YScMgAg (P4mm) by DFT-r2SCAN → interband part of Im ε(ω) at a photon energy of 0.5 eV 64, interband part of Im ε(ω) at a photon energy of 0.75 eV 39, interband part of Im ε(ω) at a photon energy of 1 eV 27, interband part of Im ε(ω) at a photon energy of 1.25 eV 18, interband part of Im ε(ω) at a photon energy of 1.5 eV 15, interband part of Im ε(ω) at a photon energy of 2 eV 14
orthorhombic WMo2 (Cmcm) by DFT-r2SCAN → density of states at the Fermi level with spin-orbit coupling 0.47 per eV per atom